DFT results

Crystal  Symmetry  Method  Result
C<sub>12</sub>H<sub>23</sub>PSe  P-1  r²SCAN+rVV10  electron density-of-states effective mass 2.7 m₀; electron effective density of states (Nc) at 300 K 1.1e+20 cm^-3; energy distance from the lowest conduction band to the next 0.01 eV; m<sub>h</sub> 25 m₀; density of states effective mass of holes 15 m₀; 300 K effective density of valence-band states N<sub>V</sub> 1.4e+21 cm^-3
Cs<sub>2</sub>PbBr<sub>3</sub>Cl  Immm  r²SCAN+rVV10 shifted to the HSE06 gap  long-wavelength refractive index 1.86; high-frequency dielectric constant 3.48; RI at 589 nm 1.96; long-wavelength birefringence 0.089; double refraction for 589 nm light 0.142; Abbe value 10
MoFe<sub>14</sub>Ge  Cmmm  r²SCAN  abs(C<sub>Q</sub>) for Ge 14.2 MHz; highest nuclear quadrupole resonance frequency of germanium 2.16 MHz
Ca<sub>4</sub>YTe<sub>5</sub>  I4/mmm  r²SCAN+rVV10  zz component of the Y electric-field-gradient tensor in its principal axis system -2.27 ×10²¹ V/m²; EFG asymmetry (Y) 0.00